First-principles data

According to DD-PBE0 on HSE06 geometries, V(O)–V(O) in hexagonal La₂O₃ (P3̄m1) (charge +1, spin 1/2, on the O site with 6 La at a mean 2.73 Å and the O site with 4 La at a mean 2.39 Å, about Cs symmetry, nucleus: La with 6 O at 2.32 to 2.76 Å, 6.82 Å from the atom with the most spin, mean of 2 alike) (remark: hardly checked against measurements for such a metal; the orbital term is left out, and may be large; the isotropic part lacks core polarization) has an isotropic part of the ¹³⁹La hyperfine tensor of 106 MHz and an anisotropic HF constant b of ¹³⁹La (defined by A∥ = a + 2b) of 15.5 MHz.